{"compound": "an O vacancy near the interface of amorphous La2O3 on amorphous SiO2", "system": "1.2 Å into the amorphous SiO2 from interface 1, total charge 0, reaction: Si-Si + a free H atom → Si• + H-Si, or a bridge of H", "method": "r2SCAN", "remark": "one path at one site in one model; may include a change elsewhere in the stack; not checked against measurements", "E_TS − E(neutral site) − E(free H atom) [eV]": -0.11, "energy of the final state relative to the neutral site alone and an isolated H atom [eV]": -1.38}
{"compound": "the reaction SiH3Cl* → SiH2Cl* + H* on Si-terminated C54-TiSi2(111) precovered with 1.7 C6H6 per nm²", "system": "1.82 nm² cell", "method": "optB88-vdW//rev-vdW-DF2", "remark": "the same calculation in rev-vdW-DF2 missed its lab check on clean surfaces' barriers; a pose with a barely broken bond is lower; an adsorbed state may be short-lived", "forward barrier E_a,fwd, referenced to the adsorbed reactant [eV]": 0.02}
{"compound": "Ge dangling bond (backed by three O) with B in place of the Ge near the interface of GeO2 on Ge(001)", "system": "at a depth of 3.6 Å in amorphous GeO2 from interface 2", "method": "HSE06", "remark": "one site in one model", "M_tot (spin) for charge state 0 [μB]": 0.00, "shortest bond length of the B atom, to O, charge state 0 [Å]": 1.353, "IAO partial charge on B (charge state 0) [e]": 0.70}
{"compound": "hexagonal AlN", "space_group": "P6_3mc, #186", "system": "(10-10) cleavage through a layer of substitutional C on N sites, hexagonal wurtzite, carbon sheet concentration 1.62 atoms per nm² or 1 for every 4 primitive 2D cells, uncharged cell, split between atomic planes spaced 1.79 Å, each surface exposing both Al and N", "method": "r2SCAN", "remark": "on a k-mesh that may miss the band edges", "computed energy gap E_g with the separation across the cleavage plane rigidly increased by 0.25 Å [eV]": 0.77, "computed energy gap E_g with the separation across the cleavage plane rigidly increased by 0.45 Å [eV]": 0.72, "computed energy gap E_g with the separation across the cleavage plane rigidly increased by 0.65 Å [eV]": 0.72, "computed energy gap E_g with the separation across the cleavage plane rigidly increased by 0.9 Å [eV]": 0.76, "computed energy gap E_g with the separation across the cleavage plane rigidly increased by 1.4 Å [eV]": 0.83, "computed energy gap E_g with the separation across the cleavage plane rigidly increased by 2.2 Å [eV]": 0.78}
{"compound": "amorphous SiO_x network with stoichiometry x = 1.75 (represented by Si40O70)", "system": "reaction Si-Si + NH3 → Si-NH2 + H-Si of one molecule with one Si-Si bond, for a typical Si–Si bond of 2.35 Å, with 3 O and 1 Si neighbors on the attacked atom and 3 O and 1 Si on the leaving atom, whose other bonds make angles of 102°, 103° and 132° with this bond", "method": "rev-vdW-DF2 on r2SCAN+rVV10 geometries", "remark": "the same calculation in r2SCAN+rVV10 missed its lab check on reaction energies; the glass is a bond-switching model; other bonds change too", "energy of the product minus that of the free molecule plus the empty glass [eV]": 0.35}
{"compound": "reaction TaCp(NH)* + H* → Ta(NH)* + CpH* on N-terminated ε-TaN(10-11)", "method": "rev-vdW-DF2", "remark": "this method missed its lab check; the saddle has no imaginary mode on a rigid slab; the surface itself rearranges; the saddle is only one stage's, and another may be higher; DFT didn't follow the whole path; the saddle is mainly another motion than the bond's breaking", "E_act vs. separately adsorbed reactants [eV]": 3.76}
{"compound": "Si–Si bond oxidation in Si(SiH3)2F-SiH3 (Si cluster model) by aqueous ClO⁻", "system": "3 additional explicit water molecules, 1 M etchant, stepwise oxidation", "method": "DLPNO-CCSD(T)/CBS//B3LYP-D4 plus ωB97M-V/SMD solvation", "remark": "this method missed its lab check; the change with temperature is unreliable; rough, as its top isn't a saddle; only the oxidant's O transfer was searched, and its Cl transfer may be much faster", "log10 of the Eyring rate constant per bond (s⁻¹) at 80 °C and 1 M etchant": 5.0}
{"compound": "Rh(hfac)(CO)2 adsorbed on Rh(211) precovered with 5.6 O per nm²", "system": "1.78 nm² cell, hfac: hexafluoroacetylacetonate", "method": "r2SCAN+rVV10//rev-vdW-DF2", "remark": "the same calculation in rev-vdW-DF2 missed its lab check on clean surfaces; the slab's lower magnetic state isn't used", "adsorbate binding energy (negative = attractive) [eV]": -2.75}
{"compound": "amorphous gallium-zinc oxide (1:2 Ga:Zn)", "system": "Zn atom (bonded to 3 O; 3.52 Å from the defect) at interstitial H (charge -1; as a hydroxyl; nearest metals Zn at 2.3 Å, Zn at 2.4 Å, Zn at 2.4 Å, Zn at 2.7 Å and Ga at 2.9 Å)", "method": "HSE06 on r2SCAN geometries", "remark": "such values missed their lab check; a learned potential made the glass; it may ionize in a larger cell; metals trap two of the electrons, and in HSE06 such forms are almost never as stable as charge +1; includes a lasting rearrangement of the glass", "nuclear quadrupole coupling constant C_Q of ⁶⁷Zn [MHz]": 53.4}
{"compound": "zinc-blende ZnS", "space_group": "F-43m, #216", "system": "Ag_Zn defect, μ_tot(q = +1) = 2 μB, μ_tot(q = 0) = 1 μB", "method": "DD-r2SCAN", "transition level ε(0/+) measured from the VBM [eV]": 0.21, "donor ionization energy (0/+) [eV]": 3.72}
{"compound": "gaseous IrF2Cl2", "system": "name: dichlorodifluoroiridium", "method": "G0W0@ωB97X-D3(BJ)//ωB97X-D3(BJ)", "remark": "not checked against measurements", "ionization energy of occupied level 1, counted from the highest, degenerate levels grouped [eV]": 11.5, "ionization energy of occupied level 2, counted from the highest, degenerate levels grouped [eV]": 11.6, "ionization energy of occupied level 3, counted from the highest, degenerate levels grouped [eV]": 12.1, "ionization energy of occupied level 4, counted from the highest, degenerate levels grouped [eV]": 12.2, "ionization energy of occupied level 5, counted from the highest, degenerate levels grouped [eV]": 12.3, "ionization energy of occupied level 6, counted from the highest, degenerate levels grouped [eV]": 12.4}
{"compound": "pristine Ru(0001) slab", "system": "band of the C-H stretch of CH bonded to two C (one mode per cell) at the reacting site before the step C5H5* + H* → CpH (earlier: CpH dissociates at a bond to H), computational cell 1.0 nm² in area", "method": "r2SCAN+rVV10", "average length of the stretching bonds [Å]": 1.095, "longitudinal interatomic force constant (Cartesian IFC) of the bond [eV/Å²]": 29.9}
{"compound": "gaseous GaMe(Me-amd)", "system": "name: (N,N'-dimethylacetamidinato)(methyl)gallium", "method": "binary-encounter-Bethe (BEB) theory on G0W0 levels//ωB97X-D3(BJ)", "remark": "not checked against measurements", "electron energy E_max at peak ionization cross section [eV]": 73}
{"compound": "lone Mg ad-atom directly on GaN(10-10), with no layer in between", "method": "r2SCAN+rVV10", "remark": "a lower site may have been missed", "shortest interatomic distance to N at the top of the lowest hopping barrier [Å]": 2.21, "z_TS − z_top(clean) for the lowest-barrier hop [Å]": 1.38, "q_Bader at the saddle point of the easiest hop [e]": 1.21, "abs(μ_spin) on the adatom (Hirshfeld, easiest-hop saddle) [μB]": 0.00}
{"compound": "non-crystalline GeSe", "system": "reaction Ge-Se + H2 → Ge-H + H-Se of one molecule with one Ge-Se bond, single representative bond, d(Ge–Se) = 2.38 Å, ∠Ge–Se–Ge = 105°, attacked Ge bonded to 2 Se + 2 Ge, leaving Se to 2 Ge", "method": "r2SCAN on r2SCAN+rVV10 geometries", "remark": "the same calculation in r2SCAN+rVV10 missed its lab check on reaction energies; a learned potential made the glass", "energy of the product minus that of the free molecule plus the empty glass [eV]": 1.41}
{"compound": "pristine Al(111) slab", "system": "band of the Al-Cl stretch of Cl bonded to Al and Mo (mixed with the Mo-Cl stretch of Cl bonded to Mo; one mode per cell) at the reacting site after the step MoO2Cl2 → MoO2Cl* + Cl*, computational cell 1.1 nm² in area", "method": "r2SCAN+rVV10", "remark": "such values missed their lab check in r2SCAN+rVV10; the product may have lower forms", "wave number (harmonic) [cm⁻¹]": 364}